Calculated properties

The reaction Si-O + H2 → Si-H + H-O of one molecule with one Si-O bond in hydrogen-free a-SiOC containing 9 at.% carbon (Si42C10O64 cell) (for cleavage of one 1.67 Å bond selected for a low transition-state energy, where the attacked Si has 4 O neighbors and the departing O has 2 Si neighbors, with an Si–O–Si angle of 158°) was studied in r2SCAN on r2SCAN+rVV10 geometries (remark: barely checked against measurements; the glass is a bond-switching model; probably about 0.2 eV too low, to judge by coupled cluster on molecules), where its barrier height ΔE‡ relative to the infinitely separated molecule and glass equals 1.56 eV and its reaction barrier measured from the molecule's most stable state beside the bond equals 1.60 eV.

Within DFT-PBEsol, molybdenum on a lattice site (Mo_Ir) in fcc Ir [Fm-3m] (remark: this method missed its lab check) is found to have a relaxation volume ΔV_rel of 0.8 Å3, a slope of the defect formation energy versus biaxial strain in the (111) plane (tensile positive) of -30 meV/% and a strain derivative of the defect formation energy under uniaxial tension along [100] of -9 meV/%.

Within B2GP-PLYP-D3(BJ)//ωB97X-D3(BJ), H atom loss from gaseous CHF2Cl to form CF2Cl (remark: not checked against measurements) is found to have a bond cleavage energy at 0 K of 4.21 eV.

Within r2SCAN+rVV10, monoclinic P21/c Hf0.5Zr0.5O2 with 6.25% cation-site Y doping and 1.56% of O sites vacant for charge compensation (film constrained in plane to the (111) net of the polar phase, biaxially strained by +3%, own lowest-energy orientation, alloy modeled by one Hf15Zr15Y2O63 SQS) (remark: not checked against measurements) is found to have an orientationally averaged static dielectric constant, clamped cell of 19.4, a clamped static out-of-plane κ for a long axis about 55° and a 2-fold axis about 55° to the film normal, the normal lying in the obtuse angle of 19.4, a mean optical dielectric constant of 4.75, a smallest principal static relative permittivity, strain-clamped of 16.4, an intermediate principal value of the clamped static dielectric tensor of 20.2 and a largest principal static dielectric constant at fixed strain of 21.7.

Within r2SCAN+rVV10, a supported Ru_4 cluster on bare MgO(100) (lowest-energy isomer identified, without surface reaction) (remark: this method missed its lab check) is found to have a −E_form per atom of the adsorbed cluster, relative to isolated adatoms (positive = stable) of 2.09 eV, a detachment energy of one atom to an isolated adatom of 2.88 eV, an energy per atom above the bulk-metal reference of 3.25 eV, an Eb/n relative to isolated gas-phase atoms (positive = bound) of 3.42 eV and an energy to split into supported clusters of 2 and 2 atoms of 3.19 eV.

the gas-phase abstraction Rh(EtCp)(chd) + H → Rh(cyclo[C(CH2CH2)CHCHCHCH])(chd) + H2 (chd: 1,3-cyclohexadiene) was studied in PBE0-D3(BJ)//ωB97X-D3(BJ) (remark: the same calculation in ωB97M-V missed its lab check on activation energies), where its Δ‡H at 298 K (doublet PES, referenced to separated reactants) equals 25.5 kJ/mol.

the addition WO2Cl2(g) + CH4(g) → W(CH3O)(OH)Cl2(g) was studied in transition-state theory with Eckart tunneling on PBE0-D3(BJ)//ωB97X-D3(BJ) (remark: not checked against measurements; needs a change of spin, so may be far slower; may be far slower at low pressure; a path in another spin may be far faster; strong spin-orbit coupling is left out), where its common logarithm of the limiting high-pressure second-order rate constant in cm³/(molecule·s) at 100 °C via the singlet pathway equals -64.4, its common logarithm of the limiting high-pressure second-order rate constant in cm³/(molecule·s) at 200 °C via the singlet pathway equals -53.5, its common logarithm of the limiting high-pressure second-order rate constant in cm³/(molecule·s) at 300 °C via the singlet pathway equals -46.3 and its common logarithm of the limiting high-pressure second-order rate constant in cm³/(molecule·s) at 400 °C via the singlet pathway equals -41.3.

nitrogen incorporated in place of oxygen in an amorphous oxide of In, Ga and Zn in the atomic ratio 5:1:6 (O site, d(Zn–O) = 1.90, 1.93 Å and d(In–O) = 2.09 Å in the defect-free cell) was studied in DD-PBE0 (remark: a learned potential made the glass; not checked against measurements, and a related check on crystals missed; one site in one model), where its reaction energy Er for occupying the vacant O site from ½N2 (charge state going from 0 to -1, electron chemical potential at the CBM, negative if downhill) equals 0.61 eV and its reaction energy Er for occupying the vacant O site from ½N2 (charge state going from +2 to -1, electron chemical potential at the CBM, negative if downhill) equals 0.28 eV.

An O atom (bonded to 2 In and 2 Zn; 3.35 Å from the defect) at interstitial H (charge -1; as a hydroxyl; nearest metals Zn at 2.7 Å, In at 2.7 Å, In at 2.8 Å, Zn at 2.8 Å and In at 3.0 Å) in amorphous In-Zn oxide (In:Zn = 1:1) was studied in LAK on r2SCAN geometries (remark: such values missed their lab check; a learned potential made the glass; it may ionize in a larger cell; metals trap two of the electrons, and in HSE06 such forms are almost never as stable as charge +1; includes a lasting rearrangement of the glass), where its ¹⁷O quadrupolar coupling constant C_Q equals 1.67 MHz.

Within DFT-r2SCAN, an O atom (bonded to 2 Ga and 1 Zn; 2.03 Å from the defect) at an O vacancy (charge +2; the missing O was bonded to 1 Ga and 2 Zn; nearest metals Ga at 1.8 Å, Zn at 2.6 Å, Zn at 3.0 Å, Zn at 3.3 Å and Zn at 3.5 Å) in amorphous mixed oxide of indium, gallium and zinc in the atomic proportions 1:3:6 (remark: such values missed their lab check; a learned potential made the glass; includes a lasting rearrangement of the glass) is found to have a ¹⁷O quadrupolar coupling constant C_Q of -5.44 MHz and an electric field gradient asymmetry parameter of 0.77.

Within r2SCAN ΔSCF on r2SCAN+rVV10 geometries, a C atom (in CH3; bonded to 3 H, and to Si of the surface) of reacted AlMe3 (split into C2H6Al (on O) and CH3 (on Si)) on am-SiO2 with a surface concentration of 4.1 Si-CH3 moieties per nm² (surface coverage 0.69 nm⁻²) (remark: its lab check passed, but had no case like this; one small patch, and a learned potential made the glass; other products may be lower) is found to have a binding energy Eb of the carbon 1s level with respect to the vacuum level of the surface without adsorbates (calibrated to one measured line) of 289.29 eV.

HfO2:Mg (Pca2₁, 3.12% cation-site substitution, 1.56% of O sites vacant for charge balance) ((111) film, -3% biaxial strain, Hf31MgO63 SQS cell, homogeneous polarization switching via the tetragonal phase) was studied in HSE06 on r2SCAN+rVV10 geometries (remark: not checked against measurements), where its energy barrier to polarisation reversal, ΔEb equals 25.5 meV per formula unit.

the Ag–La pair (neutral atoms, isolated) (lowest state found, a positive value means La is the positive end of the dipole) was studied in scalar-relativistic r2SCAN, where its dipole at 1.4 Å internuclear separation equals 6.96 D, its dipole at 1.5 Å internuclear separation equals 7.14 D, its dipole at 1.6 Å internuclear separation equals 7.09 D, its dipole at 1.8 Å internuclear separation equals 6.64 D, its dipole at 2 Å internuclear separation equals 5.97 D and its dipole at 2.2 Å internuclear separation equals 3.83 D.

the reaction H2* → 2 H* on Rh(111) precovered with 9.9 O per nm² (1.01 nm² cell) was studied in optB88-vdW//rev-vdW-DF2 (remark: the same calculation in rev-vdW-DF2 missed its lab check on clean surfaces' barriers; the layer rearranges into a higher form than its reference, and a lower one may exist; the search may have missed a lower arrangement of the layer; getting through the layer probably has a higher barrier; it binds differently on the clean surface), where its change in transition-state energy from the clean surface, with both energies relative to the gas equals 0.83 eV.

Within PBEsol on HSE06 geometries, a silicon–carbon divacancy (V_Si–V_C) in 3C-SiC [F-43m] (polytype 3C, defect charge -1, total spin 1/2, point group close to Cs) is found to have a total carbon spin population of 1.02 electrons and a total silicon spin population of -0.02 electrons.

A Ga atom (bonded to 6 O) of gaseous tris(acetylacetonato)gallium (Ga(acac)3) (isolated molecule) was studied in PBEsol ΔSCF on r2SCAN+rVV10 geometries (remark: its lab check passed, but lacked some of these elements; its calibration, in a metal, may not carry over), where its Ga 2p3/2 binding energy (referenced to the vacuum level, calibrated to one measured line) equals 1122.37 eV.